First-principles data

crystal	system	functional	remark	initial-state O 1s binding-energy shift (relative to its element's mean in the defect-free film) [eV]	initial-state O 1s binding-energy shift (relative to the same atom without the defect) [eV]
amorphous-phase InGaZnO4	O atom (bonded to 3 In and 1 Zn; 3.48 Å from the defect) at an O vacancy holding one H (charge -1; as H on metal; the missing O was bonded to 2 In and 1 Zn; nearest metals In at 1.9 Å, Zn at 2.2 Å, In at 2.2 Å, Ga at 3.3 Å and Ga at 3.6 Å)	r2SCAN	not checked against measurements; a learned potential made the glass; it may ionize in a larger cell; metals trap two of the electrons, and in HSE06 such forms are almost never as stable as charge +1; includes a lasting rearrangement of the glass; without the cell's charged background, about 0.2 eV higher per unit of positive charge; with the core hole its sign may differ	0.05	-0.35
amorphous-phase In2O3	O atom (bonded to 4 In; 2.83 Å from the defect) at an O vacancy holding one H (charge +1; as H on metal; the missing O was bonded to 3 In; nearest metals In at 2.1 Å, In at 2.3 Å, In at 3.1 Å, In at 3.7 Å and In at 3.9 Å)	r2SCAN	not checked against measurements; a learned potential made the glass; includes a lasting rearrangement of the glass; without the cell's charged background, about 0.2 eV higher per unit of positive charge; with the core hole its sign may differ	-0.08	-0.02